Simulation summary

According to r2SCAN+rVV10, the reaction H* + H* → H2(g) (recombinative desorption) at the two atoms of one dimer (Ge-H and Ge-H) on H-terminated Ge(001)-(2×1) under −1.5% in-plane strain (2.48 nm² surface cell) (remark: this method missed its lab check on barriers) has an E_act of 2.19 eV and a reverse activation energy from the adsorbed products of 0.84 eV. According to HSE, the Cr_Mo-V_Se defect pair in a free-standing 2H-MoSe2 monolayer (remark: such sites, shapes and spins missed their lab check) has a nearest-neighbor Cr–Se distance in charge state +1 of 2.41 Å, a Bader partial charge on the Cr atom, cell charge +1 of 1.03 e, a nearest-neighbor Cr–Se distance in charge state 0 of 2.42 Å, a Bader partial charge on the Cr atom, cell charge 0 of 1.04 e, a nearest-neighbor Cr–Se distance in charge state -1 of 2.42 Å and a Bader partial charge on the Cr atom, cell charge -1 of 1.04 e. At the r2SCAN on r2SCAN+rVV10 geometries level, a free-standing (110) slab of monoclinic (P21/c) ZrO2 with 8 cation layers (after adsorption of 2 H2O per 39 Å² on each of the two surfaces) (remark: not checked against measurements; sensitive to the arrangement of H) shows a magnitude of the vacuum-level offset between the two faces of 0.02 eV. At the HSE level, interstitial H (H_i) in zinc-blende SiGe (an ordered alloy, charge 0, spin 1/2, about C3v symmetry, nucleus: Ge with 4 Si at 2.38 to 2.41 Å and 1 H at 2.69 Å, 3.86 Å from the atom with the most spin, mean of 3 alike) (remark: this charge is never the stable one; probably depends on the cell's size; sensitive to the k-mesh; the isotropic part lacks core polarization) shows an a_iso(⁷³Ge) of -6.18 MHz and a ⁷³Ge anisotropic hf coupling A_aniso (A∥ = A_iso + 2A_aniso) of -1.61 MHz. According to r²SCAN, a Zn atom (bonded to 4 O at 1.91 to 2.07 Å) in In-Zn-O in the amorphous phase (In:Zn at. ratio 2:1) (defect-free, melt-quenched sample 2) (remark: such values missed their lab check; a learned potential made the glass; the sign means little, as η is near 1) has a QCC C_Q for Zn-67 of -27.2 MHz and an electric field gradient asymmetry parameter of 0.98. At the TASK on r2SCAN+rVV10 geometries level, a wurtzite Al0.67Sc0.33N(0001) film sandwiched between two Al(111) electrodes under short-circuit boundary conditions (8 cation planes thick, ordered alloy with zigzag chains of the rarer cation, fcc Al strained to fit the film, abrupt single-domain model, with 1/3 F added for each outermost cation at its top interface, polarized toward the top interface) (remark: not checked against measurements; an electrode reconstructed; an electrode reconstructed in the reference capacitor) shows a change in electron barrier height at the top interface relative to the stoichiometric interface of -0.47 eV. According to CCSD(T)//ωB97X-D3(BJ), gaseous BiI3 (name: bismuth triiodide) (remark: not checked against measurements) has an IE_v of 8.98 eV, an adiabatic ionization potential with rearrangement of the cation of 8.82 eV and an EA (adiabatic) of 2.53 eV. According to rev-vdW-DF2, Ga-site Zn in free-standing GaSe single layer (remark: such values missed their lab check) has a charge-state transition level (+1/0) referenced to the VBM of 0.00 eV, a charge-state transition level (+1/0) under the CBM of 1.86 eV, an absolute (+1/0) transition level (vacuum level = 0) of -6.01 eV, a charge-state transition level (0/-1) referenced to the VBM of 0.74 eV, a charge-state transition level (0/-1) under the CBM of 1.13 eV and an absolute (0/-1) transition level (vacuum level = 0) of -5.28 eV. According to harmonic transition-state theory on RPBE//rev-vdW-DF2, the reaction Mo(N(CH3)2)4* → Mo(CH3NCH2)(N(CH3)2)3* + H* on Mo(110) precovered with 3.4 C2H5 per nm² (surface cell area 1.75 nm²) (remark: may be too fast, as any rise to the separated fragments isn't counted; the reactant is unbound in this method, so this means little) has a log10 k_fwd (s⁻¹) at 200 °C of 8.8, a log10 k_fwd (s⁻¹) at 300 °C of 9.5 and a log10 k_fwd (s⁻¹) at 400 °C of 10.0. According to HSE06 on r2SCAN+rVV10 geometries, substitutional Hf on the Ga site at the 180° domain wall lying in the (10-10) plane of wurtzite GaN (zigzag IDB*, defect charge +1 e, 1 defect/99 Å² of domain wall, wall constrained to stay flat while moving) (remark: not checked against measurements; uncorrected for its images' field, which can attract the wall) has an activation energy of the single wall step that crosses the defect, taken in the easier direction of 3.002 eV, a migration barrier for the domain-wall step through the defect, harder direction of 3.035 eV, a largest overall uphill energy for the domain wall to get past the defect, easier of the two directions of 3.505 eV and an overall energy barrier for the domain wall to pass the defect, harder direction of 3.547 eV. According to r²SCAN, a Zn atom (bonded to 4 O; to 5 O without the defect; 2.43 Å from the defect) at an O vacancy (charge 0; the missing O was bonded to 1 In and 3 Zn; nearest metals In at 1.2 Å, Zn at 2.0 Å, Zn at 2.4 Å, Zn at 2.8 Å and Zn at 3.3 Å) in non-crystalline In–Ga–Zn oxide with [In]:[Ga]:[Zn] = 3:1:1 (remark: not checked against measurements; a learned potential made the glass; with the core hole its sign may differ) has an initial-state Zn 1s binding energy relative to the average for zinc in the defect-free film of 0.06 eV and an initial-state ΔBE(Zn 1s) vs. the same atom without the defect of 0.02 eV. At the r2SCAN+rVV10 level, a CuInP2S6-type monolayer of CuInP2Se6 (uniform polarization reversal at fixed lattice, starting with the dipole pointing up, s is the path length over all atoms) (remark: not checked against measurements) shows an energy relative to the start at s = 0.28 Å of 20.6 meV per 10-atom cell, an energy relative to the start at s = 0.55 Å of 57.6 meV per 10-atom cell, an energy relative to the start at s = 0.83 Å of 89.9 meV per 10-atom cell, an energy relative to the start at s = 1.09 Å of 109.3 meV per 10-atom cell and an energy relative to the start at s = 1.38 Å of 115.2 meV per 10-atom cell. According to rev-vdW-DF2, cyclo[CH2CH2CH2CHCH] adsorbed on Si-terminated Mo3Si(110) (remark: this method missed its lab check) has an adsorption energy ΔE_ads (exothermic negative) of -0.87 eV and a ΔEf [CH4(g)/H2(g) reference] of 3.94 eV. According to GGA-PBEsol, SrNi3Ge2 (P63/mmc) (remark: not checked against measurements) has an areal ballistic conductance for transport normal to the (0001) plane of 0.171 ×10¹⁵ S/m², an areal ballistic conductance for transport normal to the (10-10) plane of 0.738 ×10¹⁵ S/m², an areal ballistic conductance for transport normal to the (11-20) plane of 0.717 ×10¹⁵ S/m², an areal ballistic conductance for transport normal to the (10-11) plane of 0.718 ×10¹⁵ S/m² and an orientation-averaged ballistic conductance per unit area of 0.588 ×10¹⁵ S/m². At the r2SCAN with semicore states level, an O atom (bonded to 2 In and 1 Zn at 2.01 to 2.06 Å) in InGaZnO4 in the amorphous phase (defect-free, melt-quenched sample 7) (remark: such values missed their lab check; a learned potential made the glass) shows a C_Q(¹⁷O) of 3.17 MHz. At the optB88-vdW//rev-vdW-DF2 level, Al(CH3)3/γ-TiAl(110) (Al-terminated) (remark: the same calculation in rev-vdW-DF2 missed its lab check on binding energies; some starts fell apart, so it may be short-lived) shows a harmonic ΔG_ads at 200 °C, 10 Pa of 0.42 eV, a harmonic ΔG_ads at 300 °C, 10 Pa of 0.70 eV and a harmonic ΔG_ads at 400 °C, 10 Pa of 0.97 eV.